At the GGA-PBEsol level, the band of the bend of OH bonded to Al (mixed with the motion of the slab's own bonds; the lower in wavenumber of 2 such; one mode per cell) at the reacting site before the step Al-O-H* + Hf(NMe2)4 → Al-O-Hf(NMe2)3* + HNMe2 (earlier: AlMe3 monomer binds at O-H and loses Me as CH4, then H2O replaces the grafted group's Me with OH, releasing CH4 (twice)) on α-cristobalite SiO2(101) with 4.9 single silanols per nm² (1.6 nm² cell) (remark: not checked against measurements; less sure, as it couples to atoms that were held; rough, from few k-points) shows an in-plane infrared intensity Ix + Iy per cell of 240 km/mol.